Relaxed structures from a DFT study of interstitial Be at the As core of the 30° Shockley partial in BAs (F-43m)

They can include metastable forms and reference structures, such as a clean host or a free molecule. Learned potentials proposed many of the starting structures, and made any amorphous part.

The defect in the dipole's cell (As288B288Be, charge +2), relaxed in r2SCAN:
577
Lattice="18.0959 -16.6167 0.8433 17.1672 16.6167 -0.6945 0 0 13.5337" pbc="T T T"
As 10.554 7.951 -0.267
B 12.528 8.636 -0.169
B 24.26 8.644 -0.209
B 14.577 3.106 -0.055
As 14.526 5.182 -0.114
As 20.399 5.183 -0.093
B 16.483 5.869 -0.092
B 22.339 5.88 -0.137
As 16.465 7.944 -0.106
As 22.319 7.943 -0.146
B 18.422 8.63 -0.101
As 12.545 10.722 -0.148
As 18.429 10.706 -0.078
B 14.52 11.4 -0.088
B 20.386 11.393 -0.095
As 18.51 2.417 -0.019
B 20.446 3.112 -0.045
As 14.569 13.477 -0.017
As 20.414 13.47 -0.039
B 16.542 14.171 0.005
As 10.848 -0.379 0.137
As 16.666 -0.347 0.09
B 12.766 0.332 0.079
B 18.596 0.344 0.069
B 22.659 -2.407 0.226
B 10.941 -2.454 0.253
As 24.712 -5.854 0.381
B 9.043 -5.269 0.397
As 9.049 -3.226 0.416
As 26.688 -3.019 0.423
As 7.092 -5.925 0.508
B 26.683 -5.132 0.473
B 5.209 -2.459 0.638
B 28.705 -2.375 0.773
As 5.247 -0.329 0.808
B 3.331 0.369 0.794
As 34.764 -0.351 0.972
B 32.849 0.356 1.022
As 3.547 2.446 1.005
B 5.561 3.099 1.086
As 28.851 -0.296 1.158
As 5.6 5.185 1.158
B 29.115 3.185 1.299
As 29.141 5.234 1.329
B 7.585 5.851 1.32
B 25.254 5.916 1.446
B 9.567 8.66 1.391
As 9.634 2.355 1.501
As 27.182 2.522 1.49
As 11.56 5.168 1.495
As 23.322 5.197 1.542
As 13.515 7.947 1.539
As 25.24 7.965 1.454
As 21.436 2.423 1.647
B 11.598 3.086 1.566
B 23.363 3.129 1.584
As 17.469 5.178 1.609
B 13.526 5.865 1.558
B 19.416 5.866 1.599
As 19.395 7.936 1.587
B 15.48 8.631 1.581
B 21.341 8.622 1.559
As 15.493 10.71 1.606
As 21.34 10.685 1.581
B 17.457 11.397 1.623
B 21.536 0.351 1.73
As 15.574 2.415 1.661
B 17.519 3.106 1.66
As 17.499 13.473 1.685
B 19.461 14.17 1.678
B 17.746 -13.47 1.847
As 13.739 -0.356 1.797
As 19.602 -0.346 1.762
As 25.399 -0.295 1.753
B 9.852 0.299 1.808
B 15.673 0.342 1.768
As 15.79 -14.169 1.86
As 17.799 -11.397 1.912
B 19.761 -10.709 1.928
B 15.869 -7.942 1.95
As 15.854 -5.872 1.938
B 17.801 -5.183 1.926
As 17.755 -3.11 1.875
B 13.838 -2.428 1.887
B 19.701 -2.419 1.873
As 8.023 -0.579 1.913
B 13.916 -10.697 1.962
As 13.922 -8.632 1.981
As 19.782 -8.633 1.954
B 21.747 -7.949 1.996
As 21.741 -5.87 1.977
B 11.947 -5.204 1.991
B 23.703 -5.173 2.039
As 11.91 -3.135 1.952
As 23.67 -3.093 1.967
B 25.621 -2.358 2.024
As 25.696 -8.663 2.14
B 10.024 -7.972 2.076
As 10.014 -5.917 2.085
As 27.678 -5.855 2.208
B 6.115 -5.259 2.228
B 8.077 -2.592 2.172
B 27.165 0.57 2.177
As 6.134 -3.211 2.291
B 29.662 -5.193 2.374
As 29.705 -3.112 2.451
B 31.706 -2.439 2.523
As 2.391 -0.352 2.497
B 6.29 0.337 2.523
B 0.465 0.356 2.543
As 31.897 -0.353 2.696
B 30.02 0.35 2.782
As 6.545 2.397 2.797
As 30.08 2.453 2.934
B 28.17 5.924 3.038
B 8.573 3.029 3.099
B 26.21 3.287 3.142
As 8.576 5.138 3.06
As 26.209 5.292 3.135
As 10.552 7.952 3.117
B 10.552 5.853 3.152
B 22.344 5.874 3.246
As 22.321 7.937 3.238
B 12.526 8.638 3.216
B 24.267 8.625 3.177
As 12.542 10.725 3.238
As 12.615 2.4 3.304
As 24.327 2.458 3.28
B 14.57 3.102 3.328
B 20.452 3.108 3.336
As 14.522 5.178 3.269
As 20.402 5.179 3.29
B 16.479 5.866 3.291
As 16.462 7.941 3.277
B 18.418 8.627 3.282
As 18.425 10.701 3.306
B 14.517 11.401 3.299
B 20.378 11.388 3.289
As 20.409 13.463 3.347
B 18.615 0.343 3.446
B 24.364 0.368 3.392
As 18.515 2.416 3.362
As 14.563 13.479 3.372
B 16.536 14.171 3.393
As 18.701 -14.171 3.528
As 10.802 -0.389 3.546
As 16.679 -0.348 3.465
As 22.48 -0.336 3.46
B 12.737 0.329 3.479
B 14.846 -13.463 3.576
B 20.676 -13.474 3.552
As 14.882 -11.393 3.634
As 20.735 -11.4 3.62
B 16.831 -10.704 3.613
As 16.846 -8.631 3.637
B 18.8 -7.944 3.641
As 18.788 -5.871 3.627
B 14.872 -5.187 3.628
B 20.743 -5.184 3.649
As 14.828 -3.117 3.58
As 20.698 -3.111 3.59
B 16.765 -2.421 3.554
B 22.645 -2.407 3.613
B 22.713 -10.725 3.682
As 11.005 -8.646 3.747
As 22.736 -8.64 3.702
B 12.947 -7.948 3.683
As 12.932 -5.885 3.673
B 10.926 -2.46 3.653
B 24.709 -7.953 3.799
As 24.715 -5.855 3.763
B 9.04 -5.26 3.812
As 9.027 -3.21 3.834
As 26.703 -3.033 3.799
As 7.092 -5.937 3.894
B 26.689 -5.138 3.853
B 5.191 -2.467 4.011
B 27.225 0.565 4.004
B 28.733 -2.392 4.135
As 5.288 -0.377 4.155
B 3.379 0.352 4.203
As 34.746 -0.351 4.376
As 28.983 -0.32 4.421
B 32.821 0.355 4.429
As 3.55 2.438 4.392
B 5.549 3.119 4.47
As 5.596 5.195 4.544
B 29.134 3.192 4.647
As 27.213 2.514 4.722
As 29.147 5.238 4.7
B 7.582 5.856 4.704
B 9.565 8.663 4.776
As 9.619 2.353 4.889
B 11.592 3.082 4.949
As 11.556 5.165 4.879
As 23.32 5.197 4.935
B 13.524 5.862 4.941
B 25.252 5.914 4.86
As 13.514 7.943 4.921
As 25.241 7.961 4.859
B 21.34 8.62 4.941
As 25.525 -0.281 5.014
As 15.578 2.415 5.04
As 21.432 2.423 5.039
B 17.522 3.106 5.04
B 23.357 3.13 4.976
As 17.469 5.178 4.991
B 19.417 5.866 4.98
As 19.394 7.935 4.969
B 15.479 8.628 4.964
As 15.493 10.706 4.988
As 21.336 10.683 4.963
B 17.455 11.394 5.006
B 15.69 0.342 5.14
B 21.517 0.349 5.137
As 17.496 13.469 5.068
B 19.451 14.167 5.058
B 17.742 -13.47 5.235
As 13.764 -0.358 5.165
As 19.593 -0.347 5.163
B 9.791 0.297 5.239
As 15.783 -14.17 5.251
As 17.797 -11.396 5.297
B 13.92 -10.694 5.341
B 19.759 -10.707 5.312
As 19.782 -8.631 5.337
B 15.87 -7.942 5.333
As 15.855 -5.873 5.321
B 17.801 -5.183 5.31
As 11.923 -3.142 5.329
As 17.755 -3.111 5.259
As 23.683 -3.081 5.345
B 13.847 -2.432 5.268
B 19.699 -2.42 5.259
As 13.925 -8.632 5.363
B 21.748 -7.946 5.379
As 21.744 -5.865 5.359
B 11.953 -5.212 5.374
B 23.71 -5.166 5.419
B 25.647 -2.346 5.386
As 25.695 -8.66 5.524
B 10.03 -7.991 5.461
As 10.025 -5.948 5.462
As 27.674 -5.852 5.594
B 6.111 -5.258 5.608
B 8.043 -2.567 5.56
As 6.113 -3.207 5.662
B 29.656 -5.187 5.764
As 29.692 -3.101 5.846
B 31.687 -2.432 5.914
As 8.032 -0.561 5.924
As 2.381 -0.353 5.869
B 6.222 0.336 5.866
B 0.472 0.357 5.92
As 31.803 -0.339 6.109
B 29.851 0.383 6.202
As 6.524 2.399 6.17
As 30.03 2.466 6.324
As 8.572 5.141 6.444
B 28.179 5.903 6.422
B 8.566 3.035 6.482
B 26.271 3.116 6.514
As 26.244 5.199 6.513
B 10.551 5.853 6.535
As 10.552 7.951 6.5
B 22.338 5.877 6.63
As 22.318 7.94 6.621
B 12.527 8.636 6.597
B 24.259 8.639 6.559
As 12.544 10.721 6.618
B 24.514 0.38 6.741
As 12.63 2.405 6.682
As 18.511 2.417 6.746
As 24.35 2.44 6.656
B 14.58 3.107 6.709
B 20.447 3.111 6.721
As 14.526 5.181 6.652
As 20.399 5.181 6.674
B 16.482 5.867 6.674
As 16.463 7.941 6.66
B 18.418 8.627 6.665
As 18.422 10.7 6.689
B 14.518 11.399 6.679
B 20.373 11.387 6.671
As 14.566 13.476 6.75
As 20.396 13.46 6.727
As 16.674 -0.349 6.85
As 22.56 -0.337 6.821
B 12.8 0.334 6.842
B 18.602 0.343 6.832
B 16.536 14.171 6.771
As 18.705 -14.17 6.91
B 20.677 -13.471 6.932
B 16.766 -2.422 6.938
As 10.9 -0.383 6.91
B 14.822 -13.47 6.963
As 14.873 -11.396 7.019
As 20.734 -11.398 7.003
B 16.827 -10.707 6.997
As 16.844 -8.632 7.021
B 18.8 -7.944 7.025
As 18.79 -5.869 7.01
B 14.873 -5.19 7.013
B 20.746 -5.182 7.032
As 14.831 -3.119 6.964
As 20.705 -3.106 6.972
B 10.941 -2.469 7.024
B 22.659 -2.407 6.993
B 22.71 -10.72 7.067
As 11.006 -8.661 7.133
As 22.734 -8.636 7.088
B 12.947 -7.956 7.068
As 12.933 -5.891 7.057
As 24.712 -5.853 7.148
B 24.708 -7.951 7.183
B 9.055 -5.304 7.174
B 26.683 -5.131 7.239
As 9.052 -3.281 7.17
As 26.688 -3.018 7.189
As 7.091 -5.934 7.27
B 5.169 -2.466 7.38
B 28.706 -2.375 7.539
As 5.205 -0.361 7.505
B 3.32 0.36 7.588
As 34.755 -0.35 7.738
B 32.843 0.356 7.788
As 3.539 2.441 7.777
As 28.851 -0.296 7.925
B 5.546 3.116 7.853
As 5.594 5.194 7.928
B 29.115 3.183 8.067
As 29.142 5.232 8.097
B 7.58 5.857 8.089
B 25.254 5.913 8.214
As 25.242 7.961 8.22
B 9.566 8.662 8.158
As 9.65 2.368 8.262
As 27.182 2.521 8.258
B 11.612 3.095 8.329
As 11.565 5.174 8.26
As 23.322 5.195 8.309
B 13.53 5.869 8.324
As 13.516 7.948 8.305
B 15.481 8.632 8.347
B 21.343 8.624 8.324
As 21.34 10.688 8.343
As 15.582 2.417 8.425
As 21.436 2.423 8.413
B 17.524 3.108 8.425
B 23.362 3.128 8.351
As 17.471 5.18 8.375
B 19.418 5.868 8.365
As 19.396 7.937 8.353
As 15.492 10.709 8.373
B 17.453 11.396 8.39
B 19.445 14.169 8.441
As 19.603 -0.346 8.529
As 25.398 -0.296 8.52
B 15.697 0.344 8.528
B 21.536 0.35 8.497
As 17.491 13.472 8.453
As 15.788 -14.169 8.627
B 17.743 -13.469 8.614
As 17.757 -3.11 8.642
B 19.702 -2.42 8.64
As 8.079 -0.559 8.552
As 13.777 -0.356 8.553
B 9.906 0.318 8.573
As 17.797 -11.396 8.679
B 13.917 -10.698 8.73
B 19.759 -10.707 8.695
As 13.924 -8.634 8.749
As 19.781 -8.632 8.721
B 15.87 -7.943 8.717
As 15.855 -5.873 8.705
As 21.74 -5.869 8.745
B 17.802 -5.183 8.694
As 11.926 -3.144 8.711
As 23.669 -3.093 8.734
B 13.851 -2.431 8.65
B 10.031 -7.99 8.845
B 21.746 -7.948 8.764
As 10.027 -5.945 8.846
B 11.955 -5.213 8.757
B 23.703 -5.173 8.806
B 25.621 -2.358 8.791
As 25.695 -8.66 8.908
B 8.071 -2.576 8.854
B 27.165 0.57 8.945
As 27.677 -5.854 8.975
B 6.116 -5.249 8.985
As 6.125 -3.194 9.021
B 29.662 -5.193 9.141
As 29.704 -3.112 9.219
B 6.29 0.321 9.16
B 31.705 -2.439 9.291
As 2.359 -0.352 9.26
B 0.445 0.356 9.313
As 31.896 -0.353 9.464
As 6.551 2.385 9.536
B 30.018 0.35 9.55
As 30.08 2.453 9.702
As 8.579 5.139 9.824
B 28.171 5.922 9.809
B 8.583 3.03 9.858
B 26.21 3.286 9.91
As 26.209 5.291 9.903
B 10.556 5.856 9.917
As 10.553 7.954 9.884
B 24.268 8.629 9.942
As 24.327 2.458 10.047
As 14.529 5.184 10.035
B 22.345 5.876 10.013
As 16.465 7.944 10.044
As 22.322 7.94 10.003
B 12.527 8.639 9.983
B 18.42 8.63 10.048
As 12.542 10.726 10.005
As 12.635 2.411 10.066
As 18.516 2.418 10.13
B 14.583 3.11 10.093
B 20.453 3.11 10.104
As 20.404 5.181 10.057
B 16.484 5.87 10.057
As 18.426 10.703 10.071
B 14.517 11.402 10.067
B 20.38 11.391 10.051
As 14.563 13.479 10.142
As 20.405 13.464 10.103
As 16.683 -0.347 10.236
As 22.479 -0.336 10.227
B 12.798 0.34 10.222
B 18.617 0.344 10.215
B 24.364 0.368 10.16
B 16.535 14.171 10.163
As 18.696 -14.171 10.296
B 14.845 -13.463 10.344
B 20.672 -13.471 10.317
As 14.832 -3.117 10.348
B 16.768 -2.421 10.322
As 10.895 -0.371 10.28
As 14.882 -11.393 10.403
As 20.732 -11.398 10.388
B 16.831 -10.704 10.381
As 16.845 -8.631 10.405
B 18.799 -7.944 10.409
As 12.935 -5.886 10.441
As 18.788 -5.87 10.395
B 14.874 -5.187 10.396
B 20.743 -5.184 10.417
As 20.697 -3.11 10.358
B 10.948 -2.451 10.402
B 22.645 -2.407 10.381
B 22.71 -10.724 10.452
As 11.007 -8.65 10.519
As 22.735 -8.639 10.472
B 12.948 -7.95 10.452
As 24.714 -5.855 10.531
As 9.047 -3.219 10.528
B 24.708 -7.952 10.567
As 7.096 -5.93 10.648
B 9.049 -5.267 10.552
B 26.689 -5.138 10.62
As 26.702 -3.033 10.567
B 5.184 -2.458 10.744
B 27.225 0.565 10.772
B 28.733 -2.392 10.902
As 5.264 -0.366 10.855
B 3.359 0.355 10.948
As 34.739 -0.35 11.146
As 28.983 -0.32 11.189
B 32.817 0.355 11.2
As 3.55 2.436 11.153
B 5.56 3.097 11.229
As 5.6 5.183 11.308
B 29.134 3.192 11.416
As 27.213 2.514 11.49
As 29.147 5.238 11.47
B 7.585 5.851 11.47
B 9.566 8.661 11.543
As 8.083 -0.48 11.639
As 9.658 2.374 11.646
As 11.568 5.176 11.644
B 25.252 5.917 11.626
As 25.241 7.966 11.625
B 11.616 3.099 11.713
B 23.357 3.131 11.743
As 23.32 5.198 11.702
B 13.532 5.87 11.707
B 19.419 5.869 11.748
As 13.518 7.948 11.688
As 19.397 7.94 11.736
B 15.483 8.632 11.731
B 21.346 8.626 11.706
As 21.342 10.693 11.726
As 25.524 -0.281 11.781
As 15.58 2.418 11.81
As 21.432 2.424 11.806
B 17.524 3.108 11.809
As 17.472 5.181 11.758
As 15.496 10.708 11.756
B 17.459 11.396 11.773
As 17.503 13.471 11.836
B 19.462 14.169 11.823
As 13.764 -0.354 11.939
As 19.591 -0.346 11.933
B 15.69 0.344 11.913
B 21.516 0.35 11.906
As 15.782 -14.17 12.019
B 17.74 -13.469 12.003
As 17.753 -3.11 12.029
B 13.847 -2.428 12.033
B 19.698 -2.419 12.027
B 9.91 0.323 11.953
As 17.796 -11.396 12.065
B 13.919 -10.694 12.109
B 19.759 -10.706 12.08
As 13.924 -8.631 12.132
As 19.782 -8.63 12.105
B 15.87 -7.941 12.101
B 21.748 -7.947 12.148
As 15.854 -5.872 12.09
As 21.744 -5.865 12.127
B 11.952 -5.207 12.139
B 17.8 -5.182 12.078
As 11.921 -3.137 12.094
As 23.683 -3.081 12.112
B 10.028 -7.98 12.227
As 10.022 -5.931 12.225
B 23.71 -5.166 12.187
B 8.072 -2.518 12.247
B 25.647 -2.346 12.154
As 25.696 -8.663 12.291
As 27.674 -5.853 12.362
B 6.126 -5.256 12.374
As 6.113 -3.191 12.392
B 29.656 -5.188 12.531
As 29.692 -3.102 12.614
As 2.388 -0.354 12.624
B 6.324 0.325 12.563
B 31.686 -2.432 12.682
B 0.477 0.356 12.686
As 31.802 -0.34 12.879
As 6.557 2.385 12.929
B 29.851 0.383 12.971
As 30.031 2.465 13.092
B 8.586 3.026 13.246
As 8.579 5.137 13.208
B 28.177 5.909 13.189
B 26.271 3.118 13.281
As 26.243 5.202 13.28
B 10.555 5.853 13.301
As 24.35 2.441 13.422
Be 7.297 -1.137 13.521
B 24.514 0.38 13.508
As 12.626 2.406 13.453
As 22.56 -0.336 13.588
As 18.707 -14.17 13.676
B 14.822 -13.47 13.731
B 20.68 -13.471 13.694
As 14.824 -3.116 13.734
As 20.704 -3.106 13.739
B 16.761 -2.421 13.707
As 14.873 -11.396 13.787
As 20.736 -11.398 13.768
B 16.827 -10.707 13.765
B 22.715 -10.728 13.832
As 16.844 -8.632 13.789
B 12.945 -7.951 13.835
B 18.8 -7.944 13.792
As 12.928 -5.885 13.826
As 18.789 -5.869 13.778
B 14.869 -5.187 13.781
B 20.746 -5.181 13.799
As 11.001 -8.65 13.901
As 22.737 -8.641 13.853
B 24.709 -7.953 13.949
